DFT results

Crystal; Space group; Case; Functional; Remark; Result
Sb6STe8; Cm, monoclinic; -; LDA; -; "calculated max. energy gap near E_F 0.286 eV; calculated gap between the highest occupied and lowest unoccupied levels 0.286 eV"
Pb2SeO4F2; C2/c, monoclinic; (110) slab, 8.7 Å slab; HSE06; -; IP 6.9 eV
W2MoCo3; Pmm2, orthorhombic; (110) slab, 4.3 Å slab; SOGGA; doubtful: it includes the strain energy of another functional's geometry; E_surf 2.9 J m⁻²
Tl2Cu2ZrS4; C2/m, monoclinic; -; vdW-DF3-opt2; -; calculated smallest valence-to-conduction band gap at the same k-point 0.349 eV
Mg5Al9; R-3m, rhombohedral; neutral Al-site vacancy (site 3 of 3), supercell size: 56 atoms; HISS; -; electronic DOS in a window of about ±0.4 eV centered on the Fermi energy 0.346 states/eV per atom
In2AlN2As; Imm2; -; MS-PBEl; -; electronic DOS in a window of about ±0.4 eV centered on the Fermi energy 0.038 states/eV per atom
InHBr; C2/m; (001) surface, 17.9 Å film; HSE03; -; calculated smallest valence-to-conduction band gap at the same k-point 2.748 eV
Ge2Si5; C2/m, monoclinic; (100) slab, 15.7 Å slab, dangling bonds saturated with H; HSE06; -; EA 3.5 eV
WGe2; I4/mmm, tetragonal; (101) slab, 12.3 Å slab; HSEsol; -; electronic DOS in a window of about ±0.2 eV centered on the Fermi energy 0.323 states/eV per atom
Cs4KCuO2Se; P4/mmm, tetragonal; I on the Se site, 1 out of 4; r²SCAN+D4; doubtful: the moment doesn't fit the electron count, so bands are partly filled on this k-mesh; "total magnetization of the cell 0.750 Bohr magnetons; maximum spin magnetic moment on a single atom 0.010 Bohr magnetons"
BaSr2Pd; Cmcm, orthorhombic; (001) slab, 15.5 Å slab; r²SCAN; -; E_surf 0.4 J m⁻²
Nb3Fe7CoAl; P3m1, trigonal; neutral Nb-site vacancy (next to 12 Fe and 4 Nb), supercell size: 36 atoms; HSE06; not the ground state; "electronic DOS in a window of about ±0.4 eV centered on the Fermi energy 0.415 states/eV per atom; spin polarisation of the electronic states near the Fermi level 7.35 %; total magnetization of the cell 51.77 Bohr magnetons; maximum spin magnetic moment on a single atom 3.014 Bohr magnetons"
chalcopyrite CuInS2; I-42d, tetragonal; Zr on the Cu site, 1 out of 8; r²SCAN; -; "a-axis lattice constant 5.598 Å; lattice constant c 11.25 Å; average distance from the dopant site to its 4 nearest neighbors 2.513 Å; relative change in mean atomic volume 3.916 %"
IrSn2; Fm-3m, cubic; Rh on the Ir site, 1 out of 8; HSE06; -; electronic DOS in a window of about ±0.4 eV centered on the Fermi energy 0.346 states/eV per atom
CsZnAs; C2/m, monoclinic; (010) slab, 10.4 Å slab; r²SCAN; -; EA 2.1 eV
CaRu2BGe2; P4/mmm; Cu substituting for Ru, 1 in 8; revTPSS; -; electronic DOS in a window of about ±0.4 eV centered on the Fermi energy 0.365 states/eV per atom
AgCu2Al4; R-3m, rhombohedral; (10-11) slab, 12.0 Å slab; r²SCAN; -; electronic DOS in a window of about ±0.2 eV centered on the Fermi energy 0.338 states/eV per atom
MgPtPd4; Cmmm, orthorhombic; -; r²SCAN+SOC; doubtful: it includes the strain energy of another functional's geometry; formation energy from the elements -0.4 eV per atom
BaAg2Al2; I4/mmm, tetragonal; (100) slab, 4.4 Å slab; r²SCAN; -; electronic DOS in a window of about ±0.2 eV centered on the Fermi energy 0.592 states/eV per atom
Hf2TaNi; P4/mmm, tetragonal; -; r²SCAN; -; "electronic DOS in a window of about ±0.2 eV centered on the Fermi energy 0.711 states/eV per atom; ⟨v_F⟩ 3.172 10⁵ m/s"
W2Mo3S9Se; Cm; sheet, 2 layers; r²SCAN+D3(BJ); -; calculated E_g 1.3 eV
LaCoGe3; I4mm, tetragonal; (100) slab, 8.6 Å slab; r²SCAN; -; work function φ 4.0 eV
Pd5Si; Cmcm, orthorhombic; -; HSE06; -; electronic DOS in a window of about ±0.4 eV centered on the Fermi energy 0.433 states/eV per atom
NiAu2In; I4/mmm, tetragonal; (100) slab, 6.1 Å slab; LDA; doubtful: it includes the strain energy of another functional's geometry; E_surf 1.6 J m⁻²